DFT results

Crystal & Space group & System & Theory & Result \\
\hline
cubic MgPtAs (magnesium platinum arsenide) & F-43m & (110) slab, t_film = 10.7 Å & PET-OMat-S (machine-learned potential) & surface energy 0.80 J/m2 \\
tetragonal K2MnI5 (potassium manganese iodide) & I4mm & (100) slab, t_film = 8.3 Å & vdW-DF & electron affinity 5.31 eV \\